Simulation summary

When CoTiZrSi$_2$ (I$\bar{4}$m2) is calculated with SevenNet-l3i5 (machine-learned potential), the atomic volume is 15 Å³ per atom.
When CuK$_5$O$_2$Te (P4/mmm) is calculated with OFR2, the atomic volume is 28 Å³ per atom.
We ran PET-MAD-S 1.6 (machine-learned potential) on RhTa$_4$ (I4/m) (+1.5% biaxial strain parallel to (001)) and found that its atomic volume is 17 Å³ per atom.
We ran PBEsol on NbTa$_4$CrB$_6$ (P2/m) and found that its atomic volume is 11 Å³ per atom.